| Crystal | Case | Functional | Remark | Onset of the O K-edge absorption (where the cross-section reaches 0.25 Mb) [eV] | Centroid of the O K-edge absorption (over 528 to 548 eV) [eV] | Peak energy of the O K-edge absorption (1st of 3 peaks) [eV] | Peak energy of the O K-edge absorption (2nd of 3 peaks) [eV] | Peak energy of the O K-edge absorption (3rd of 3 peaks) [eV] |
|---|---|---|---|---|---|---|---|---|
| amorphous InGaZnO4 (cooled at 3 K/ps) | O atom (of a hydroxyl; neighbours Zn at 1.97 Å (which has 4 O), Zn at 1.99 Å (5 O); H at 0.972 Å; 0.97 Å from the defect) at interstitial H (charge +1; as a hydroxyl; nearest metals Zn at 2.4 Å, Zn at 2.5 Å, In at 2.7 Å, Ga at 2.7 Å and Zn at 2.8 Å), 1 eV broadening, energy scale calibrated to ZnO's measured peak | r2SCAN with a full core hole | such values missed their lab check; a learned potential made the glass; includes a lasting rearrangement of the glass | 533.23 | 539.41 | 536.7 | 541.4 | 544.9 |